amorphous indium-zinc oxide (1:5 In:Zn), Zn atom (bonded to 4 O; 2.40 Å from the defect) at interstitial H (charge -1; as a hydroxyl; nearest metals Zn at 2.4 Å, Zn at 2.4 Å, Zn at 2.4 Å, Zn at 2.6 Å and Zn at 2.7 Å) / LAK on r2SCAN geometries (remark: such values missed their lab check; a learned potential made the glass; metals trap two of the electrons, and in HSE06 such forms are almost never as stable as charge +1; includes a lasting rearrangement of the glass; the sign means little, as η is near 1) / ⁶⁷Zn quadrupole coupling C_Q (eQV_zz/h): 23.3 MHz
amorphous indium-zinc oxide (1:2 In:Zn), Zn atom (neighbours O at 1.96, 1.96 and 2.03 Å; H at 1.62 Å; nearest metal In at 2.80 Å; 1.62 Å from the defect) at an O vacancy holding one H (charge -1; as H on metal; the missing O was bonded to 2 In and 2 Zn; nearest metals In at 1.9 Å, Zn at 2.1 Å, Zn at 2.1 Å, In at 2.2 Å and Zn at 3.5 Å) / r2SCAN (remark: such values missed their lab check; a learned potential made the glass; it may ionize in a larger cell; metals trap two of the electrons, and in HSE06 such forms are almost never as stable as charge +1; the sign means little, as η is near 1) / ⁶⁷Zn quadrupole coupling C_Q (eQV_zz/h): 17.4 MHz / asymmetry parameter of the nuclear quadrupole interaction: 0.99
amorphous gallium-zinc oxide (1:1 Ga:Zn), Zn atom (bonded to 3 O and 1 H; to 4 O without the defect; 1.69 Å from the defect) at interstitial H (charge -1; as H on metal; nearest metals Zn at 1.6 Å, Zn at 1.7 Å, Ga at 3.2 Å, Ga at 3.2 Å and Ga at 3.5 Å) / LAK on r2SCAN geometries (remark: such values missed their lab check; a learned potential made the glass; usually not the lowest form at this charge; includes a lasting rearrangement of the glass) / ⁶⁷Zn quadrupole coupling C_Q (eQV_zz/h): 10.8 MHz
amorphous gallium-zinc oxide (1:5 Ga:Zn), Zn atom (bonded to 4 O at 1.90 to 2.00 Å), defect-free quenched configuration #3 / HSE06 on r2SCAN geometries (remark: such values missed their lab check; a learned potential made the glass) / ⁶⁷Zn quadrupole coupling C_Q (eQV_zz/h): -19.4 MHz
In-Ga-Zn oxide (amorphous, 1:3:6 metal atomic ratio), Zn atom (bonded to 4 O; 3.42 Å from the defect) at interstitial H (charge -1; as a hydroxyl; nearest metals Zn at 2.5 Å, Ga at 2.5 Å, Zn at 2.5 Å, Ga at 2.7 Å and Zn at 3.0 Å) / LAK on r2SCAN geometries (remark: such values missed their lab check; a learned potential made the glass; metals trap two of the electrons, and in HSE06 such forms are almost never as stable as charge +1; includes a lasting rearrangement of the glass) / ⁶⁷Zn quadrupole coupling C_Q (eQV_zz/h): 17.0 MHz